Computed values

When ZrTaGaC (P-3m1, No. 164) is calculated with HSE06, the DOS within ~0.2 eV of EF is 0.238 states/eV per atom.